Calculated properties

IrO3F (space group P-1, No. 2)
functional: r2SCAN+rVV10
formation energy per atom: -0.81 eV/atom